First-principles data

clean Si(111) 2×2, adatom/rest-atom reconstructed, C atom (in C2H5S; bonded to 2 H, C and S) of reacted EtSH (split into C2H5S (on Si) and H (on Si)), coverage 0.65 per nm² by r2SCAN on r2SCAN+rVV10 geometries (remark: the real surface's full reconstruction is left out; other products may be lower) → Bader charge on C in the ground state -0.09 e, net Bader charge of the core-ionized carbon atom, core-hole charge included -1.04 e, adsorbate's uptake of Bader electrons in response to core ionisation (overstates the charge transfer) 0.26
clean W(110) surface, C atom (in C2H4; bonded to 2 H and C, and to 3 W of the surface) of the adsorbed product of the step Et* → CH2=CH2* + H* (earlier: Et is adsorbed alone), coverage 0.88 per nm² by r2SCAN on r2SCAN+rVV10 geometries (remark: the product may have lower forms) → Bader charge on C in the ground state -0.53 e, net Bader charge of the core-ionized carbon atom, core-hole charge included -1.23 e, adsorbate's uptake of Bader electrons in response to core ionisation (overstates the charge transfer) 0.71
bare MgO(100) surface, C atom (bonded to 2 F and C) of intact adsorbed hexafluorobutadiene, coverage 0.71 per nm² by r2SCAN on r2SCAN+rVV10 geometries (remark: at best metastable, as a reacted form is lower; less sure, as electrons probably drifted into a level that the hole pulls down) → net Bader charge of the core-ionized carbon atom, core-hole charge included 0.26 e, adsorbate's uptake of Bader electrons in response to core ionisation (overstates the charge transfer) 0.17
clean Ta(110) surface, C atom (in C2H5Al; bonded to 3 H and Al) of reacted AlMe3 (split into C2H5Al (on Ta), H (on Ta) and CH3 (on Ta)), coverage 0.81 per nm² by r2SCAN on r2SCAN+rVV10 geometries (remark: other products may be lower) → Bader charge on C in the ground state -0.79 e
Si0.5Ge0.5(100)(2×1) surface with one hydrogen atom bonded to each end of every dimer, C atom (in C6H18AlN3; bonded to 3 H and N; C-N 1.49 Å; one of 2 alike) of reacted Al(NMe2)3 (inserted into a surface Ge-Si bond), coverage 0.82 per nm² by r2SCAN on r2SCAN+rVV10 geometries (remark: one random arrangement of the alloy; other products may be lower) → Bader charge on C in the ground state 0.24 e, net Bader charge of the core-ionized carbon atom, core-hole charge included -0.82 e, adsorbate's uptake of Bader electrons in response to core ionisation (overstates the charge transfer) 0.17, range (max − min) of C 1s shifts over like atoms in the initial-state approximation 0.15 eV
bare monoclinic HfO2(001), C atom (in C2H5O; bonded to 3 H and C) of reacted Si(OEt)4 (split into C6H15O3Si (on Hf and O) and C2H5O (on Hf)), coverage 0.95 per nm² by r2SCAN on r2SCAN+rVV10 geometries (remark: the surface is metastable, as it has a lower form; other products may be lower) → Bader charge on C in the ground state -0.04 e, net Bader charge of the core-ionized carbon atom, core-hole charge included -1.14 e, adsorbate's uptake of Bader electrons in response to core ionisation (overstates the charge transfer) 0.15
α-cristobalite SiO2(101) with 4.9 single silanols per nm², C atom (in C10H10LaO3; bonded to H and 2 C; C-C 1.38 to 1.49 Å) of the adsorbed product of the step O-La(C5H5)2* + O3 → O-La(C5H5)(C5H5O3)* (earlier: LaCp3 binds at O-H and loses Cp as CpH), coverage 0.61 per nm² by r2SCAN on r2SCAN+rVV10 geometries (remark: the product may have lower forms) → Bader charge on C in the ground state -0.23 e
hydroxylated α-Al2O3(1-102), with 4.1 terminal OH and 4.1 bridging OH per nm², C atom (bonded to 2 O and C, and to O of the surface) of intact adsorbed acetic acid, coverage 0.82 per nm² by r2SCAN on r2SCAN+rVV10 geometries (remark: a bond of the surface opens) → Bader charge on C in the ground state 1.61 e, net Bader charge of the core-ionized carbon atom, core-hole charge included 0.47 e, adsorbate's uptake of Bader electrons in response to core ionisation (overstates the charge transfer) 0.66